Crystal, Space group, System, Method, Remark, Result
B2 Ba1 O6 Zr1, R-3, substitutional N on the O site, r²SCAN with HSE06 band edges, -, luminescence band width at 300 K for capture of an electron by the defect with charge 0 0.81 eV
Bi1 Mg1 O5 V1, P2_1/c, "substitutional N on the O site, 4e (0.3, 0.57, 0.83)", r²SCAN with HSE06 band edges, -, luminescence band width at 300 K for capture of an electron by the defect with charge 0 0.67 eV
bixbyite In2O3, Ia-3, "substitutional Bi on the In site, 24d site (0.28, 0, 0.25)", r²SCAN with HSE06 band edges, further charges may be stable, full width at half maximum of the emission band at 300 K for hole capture at charge +1 0.56 eV
Al3 Ga1 N4, Pmn2_1, substitutional Ho on the Ga site, r²SCAN with HSE06 band edges, -, luminescence band width at 300 K for capture of an electron by the defect with charge +1 0.52 eV